DFT results

At the r2SCAN level, Br trapped at a vacancy of Ti in Ti5Si3 (P63/mcm) (the lowest of the inequivalent Ti sites, Br next to 5 Ti and 3 Si) (remark: not checked against measurements; includes the vacancy's move to another kind of site) shows a ZPE-uncorrected E_bind(Br_i–vacancy) with attraction taken as positive of 0.37 eV and an E_bind(Br_i–vacancy) incl. ZPE (attraction positive) of 0.38 eV.
At the r2SCAN level, bromine trapped by the silicon vacancy in titanium monosilicide (TiSi) (Pnma, orthorhombic) (Br adjacent to 5 Ti and 2 Si) (remark: not checked against measurements; the lowest interstitial has a host atom off its site, which may take a high barrier to reach; in the undisturbed crystal it would dissolve less, bind to vacancies more strongly and perhaps move faster; the small cell strains the interstitial, raising its energy) shows a ZPE-uncorrected E_bind(Br_i–vacancy) with attraction taken as positive of 6.44 eV and an E_bind(Br_i–vacancy) incl. ZPE (attraction positive) of 6.44 eV.
At the r2SCAN level, bromine trapped by the aluminum vacancy in cobalt monoaluminide (CoAl) (Pm-3m, cubic) (Br adjacent to 8 Co and 6 Al) (remark: not checked against measurements; run without spin, though r2SCAN would give the crystal moments; the small cell strains the interstitial, raising its energy) shows a ZPE-uncorrected E_bind(Br_i–vacancy) with attraction taken as positive of 7.58 eV and an E_bind(Br_i–vacancy) incl. ZPE (attraction positive) of 7.62 eV.
According to r²SCAN+rVV10 on rescaled r²SCAN geometries, bromine trapped by the rhodium vacancy in rhodium aluminide (RhAl) (Pm-3m, cubic) (Br adjacent to 8 Al and 6 Rh) (remark: not checked against measurements; the small cell strains the interstitial, raising its energy) has a ZPE-uncorrected E_bind(Br_i–vacancy) with attraction taken as positive of 5.43 eV and a Br–vacancy binding energy (relative to interstitial Br, positive for attraction, with r2SCAN ZPE correction) of 5.45 eV.